formula & space group & case & functional & remark & result \\
\hline
Rh_i in amorphous SrTiO$_3$ & - & charge state q = -1, electron chemical potential at midgap, average over the cells' most stable sites & DD-PBE0 on r²SCAN geometries & not checked against measurements; a learned potential made the glass & insertion energy relative to an isolated Rh atom -1.10 eV \\
4H-silicon carbide & - & S incorporated on the C sublattice adjacent to B incorporated on the C sublattice, most stable geometry for each charge state & r²SCAN & not checked against measurements & relaxation volume for q = -1, E$_F$ at the VBM 16.1 Å^3; relaxation volume (charge state -1, electron reservoir at the CBM) 15.8 Å^3; gradient of formation energy against tensile biaxial strain, (001) plane, charge -1, p-type limit (E$_F$ at VBM) -413 meV/%; strain sensitivity of the defect formation energy under [100] uniaxial tensile stress, signed minimum over orientations (q = -1, Fermi level at VBM) -179 meV/%; maximum strain derivative of the defect formation energy over orientations, uniaxial tension along [100], charge state -1, Fermi level at the VBM -138 meV/% \\
an NbOI2-type monolayer of NbOCl2 & - & at +4% strain along the halogen-bridged axis with the other axis held, relaxed from a polar start & PBEsol & not checked against measurements & 2D stress along the metal-oxygen chain axis, positive if tensile 0.26 N/m; 2D stress along the halide-bridging axis, tensile taken as positive 2.54 N/m \\
(101)-oriented α-cristobalite SiO$_2$ with a single-silanol surface concentration of 4.9 × 10¹⁴ cm⁻² & - & Si atom (in H2IO3Si; bonded to H, O and I, and to O of the surface) of the adsorbed product of the step O-SiH2I* + O3 → O-SiHI(OOOH)* (earlier: SiH2I2 binds at O-H and loses I as HI), at a coverage of 0.61/nm² & r²SCAN+rVV10 & the product may have lower forms & bond length d(Si-H) 1.47 Å; bond length d(Si-O) 1.66 Å; bond length d(Si-I) 2.45 Å; adsorbate–substrate bond distance d(Si–O) 1.61 Å; vertical distance above the highest heavy atom of the adsorbate-free surface 1.6 Å \\
Ru$_2$Al$_3$ & I4/mmm & random distribution of Ru on the Al sublattice, starting from ferromagnetic order, with defects on 20% of aluminum positions, or 12.0 out of 100 sites in the crystal & LDA on PBEsol geometries & a cell changed shape, which a film might not allow & magnetic moment magnitude averaged over atoms 0.02 Bohr magnetons; highest absolute value of the atom-resolved magnetic moments m$_i$ 1.12 Bohr magnetons \\
reaction Mo((CH3)3CN)(N(CH3)2)* → Mo((CH3)3CN)* + N(CH3)2* on Mo/Si-terminated tetragonal MoSi2(110) & - & - & rev-vdW-DF2 & this method missed its lab check & transition-state energy relative to the adsorbed reactant 1.51 eV \\
amorphous Ga-Zn oxide (Ga:Zn = 5:1) & - & Ga atom (bonded to 5 O at 1.86 to 2.06 Å), defect-free, quenched sample 5 & LAK on r²SCAN geometries & such values missed their lab check; a learned potential made the glass & ⁷¹Ga QCC (C_Q) -8.2 MHz \\
reaction Al(iPr-amd)(CH3)2* → Al(CH3)2* + iPr-amd* on Al/Cu-terminated η2-CuAl(001) (axes b < c < a) & - & iPr-amd: N,N'-diisopropylacetamidinate & RPBE//rev-vdW-DF2 & this method puts whole depositions too far uphill & energy change of the surface reaction, each species adsorbed on its own -0.99 eV \\
monoclinic HfO2 & P21/c & Sr on Hf's site next to a vacancy of O, on the O site with 3 Hf neighbours at a mean 2.08 Å, net spin 1 μB at charge +1 and 0 μB at charge 0 & HISS & one charge is never the lowest (negative U); the host itself traps this carrier about as well; this method missed its lab check & transition level ε(+1/0) measured from the VBM 1.02 eV; transition level ε(+1/0) measured down from the CBM 5.56 eV \\
cubic indium oxide & - & Ir incorporated on the In sublattice, at the In site with 6 O neighbors (average distance 2.18 Å), spin moment 2 μB in the +2 charge state and 1 μB in the +1 charge state & r²SCAN & such energies were too low in their lab check & E$_{em}$ for electron capture at q = +2 (vertical, if radiative) 0.33 eV; vertical optical transition energy for electron ionization at q = +1 1.57 eV \\
planar-constrained hexagonal h-AlN with 8.33% of the cations replaced by Li and 8.33% by P & - & 0 GPa, Al$_{40}$Li$_4$P$_4$N$_{48}$ quasirandom supercell, single configuration & PBEsol & the same calculation in HSE06 missed its lab check & calculated band-gap energy (counting any defect levels) 1.78 eV \\
interstitial hydrogen near the interface of nitridated SiO$_2$ on 4H-polytype SiC(11$\bar{2}$0) & - & 4.9 Å into the amorphous SiO2 from interface 2, bonded to 1 O at charge +1, bonded to 1 Si at charge -1, Fermi level at the VBM of 4H-SiC, against H2 molecules & r²SCAN & one site in one model; not checked against measurements & E$_{form}$(q = +1) 0.16 eV; E$_{form}$(q = 0) 2.28 eV \\
freely suspended single-layer graphene & - & one impact of a neutral 15 eV Ar atom, normally incident, offset 0.1 Å from the centre of the widest interatomic gap at the top, straight-line path 1.32 Å from an outermost C and 1.36 Å from a second outermost C, T$_s$ = 0 K, at maximum projectile force & PBEsol on r²SCAN geometries & not checked against measurements; one trajectory, not a mean & E$_{pot}$ − E$_{pot}$(slab at rest, projectile at ∞) 8.96 eV \\
antipolar orthorhombic (Pbca) Hf0.5Zr0.5O2 with Mg on 3.12% of the cation sites and compensating vacancies on 1.56% of the O sites & - & clamped to the polar phase's (001) plane at +1% biaxial strain, in its own lowest orientation, one quasi-random Zr16Hf15MgO63 cell & r²SCAN+rVV10 & not checked against measurements & ΔE relative to the polar Pca2_1 film -17.5 meV per formula unit \\
wurtzite GaN & P63mc & As on N's site next to Mg on Ga's site, in its lowest form at each charge & DD-r²SCAN & the pair may not be bound; not checked against measurements & lowest principal elastic dipole moment at charge -1 and E$_F$ = E$_v$ (positive sign: defect expands the lattice) 23.6 eV; median eigenvalue of P$_{ij}$ for q = -1 and E$_F$ = E$_v$ (positive = lattice expansion) 25.3 eV; largest principal value of the elastic dipole tensor in charge state -1 with the Fermi level at the VBM (positive for lattice expansion) 25.3 eV \\
a-InGaZnO (In:Ga:Zn = 1:3:6) & - & O atom (bonded to 1 Ga and 3 Zn; 3.66 Å from the defect) at an O vacancy (charge +2; the missing O was bonded to 1 Ga and 3 Zn; nearest metals Zn at 2.2 Å, Ga at 2.3 Å, Zn at 2.5 Å, Zn at 2.6 Å and Ga at 3.1 Å) & r²SCAN & such values missed their lab check; a learned potential made the glass; includes a lasting rearrangement of the glass; the sign means little, as η is near 1 & ¹⁷O quadrupole coupling C_Q (eQV_zz/h) -2.66 MHz; quadrupolar asymmetry 0.98 \\
C$_2$H$_5$-precovered (5.0 nm⁻²), Al-terminated Al$_3$Ta(110) with adsorbed TaCl$_5$ & - & 1.4 nm² of surface per periodic cell & r²SCAN+rVV10//rev-vdW-DF2 & the same calculation in rev-vdW-DF2 missed its lab check on clean surfaces & ΔE$_{ads}$ (negative for stable adsorption) -0.46 eV \\
zinc-blende gallium antimonide & - & Ga vacancy, N↑ − N↓ equivalent to 2 μB at q = -1 and 1 μB at q = -2 & HISS & the spin is unsure; such barriers missed their lab check, and real ones can be far lower & Marcus barrier height for electron trapping at the defect with charge -1 0.71 eV; non-radiative hole-capture barrier by Marcus theory, starting from charge state -2 0.17 eV \\
tungsten disilicide (WSi$_2$) & I4/mmm & Y diffusing by the vacancy mechanism, replacing tungsten, with a tungsten-site vacancy as its partner & optB86b-vdW on r²SCAN geometries & the same calculation in r2SCAN missed its lab check; may not be converged with the cell's size; an upper bound & activation energy for diffusion with a frozen-in vacancy concentration 5.51 eV \\
N on Si's site near the interface of pseudomorphic Si0.75Ge0.25 on Si(001) & - & 7.2 Å on the Si side of interface 1, site bonded to 4 Si atoms & HSE06 & one site in one model & net spin magnetic moment in charge state 0 1 Bohr magnetons; shortest bond length of the N atom, to Si, charge state 0 1.835 Å; IAO charge of the N atom, charge state 0 -0.96 e; Hirshfeld spin population of the most spin-polarized atom, Si, charge state 0 0.48 Bohr magnetons \\
•N≡Si2Ga dangling bond with an added F, near the interface of Si$_3$N$_4$ on polar-face GaN & - & depth 1.1 Å in a-Si$_3$N$_4$ from interface 1 with the Ga face (0001) of GaN & HSE06 & one site in one model & net spin magnetic moment in charge state +1 1 Bohr magnetons; shortest bond length of the F atom, to N, charge state +1 1.453 Å; IAO charge of the F atom, charge state +1 -0.23 e; Hirshfeld spin population of the most spin-polarized atom, N, charge state +1 0.62 Bohr magnetons \\
anatase titanium dioxide & - & He interstitial, most stable configuration on the diffusion path & PBEsol & not checked against measurements & lowest principal elastic dipole moment at charge 0 (positive sign: defect expands the lattice) 0.2 eV; intermediate eigenvalue of the elastic dipole tensor in charge state 0 (positive for lattice expansion) 2.9 eV; largest principal value of the elastic dipole tensor in charge state 0 (positive for lattice expansion) 4.3 eV \\
F-covered AlN(0001) (3 F per 4 topmost Al) & - & C atom (in C2H5Zn; bonded to 2 H, C and Zn) of reacted ZnEt2 (split into C2H5Zn (on F) and C2H5 (on Al)), at a coverage of 1.00/nm² & r²SCAN ΔSCF on r²SCAN+rVV10 geometries & not checked against measurements; the slab has an unscreened polarization field; other products may be lower & C 1s chemical shift relative to C bonded to 2 H, C and Zn in gas-phase Zn(C2H5)2 -0.57 eV; C 1s core-level binding energy shift, initial-state term, relative to C bonded to 2 H, C and Zn in diethylzinc vapor 0.26 eV; final-state (screening) part of the C 1s shift (relative to C bonded to 2 H, C and Zn in gaseous ZnEt2) -0.83 eV \\
Ge dangling bond (backed by three O) with P in place of the Ge near the interface of GeO2 on Ge(001) & - & within non-crystalline GeO$_2$, 3.6 Å from interface no. 2 & r²SCAN & one site in one model; a nearby site is lower; a lower state of another sort isn't counted; not checked against measurements & passivation reaction energy (negative if exothermic) exchanging atoms with black P and Ge (Fermi level at mid-gap of Ge) -1.47 eV \\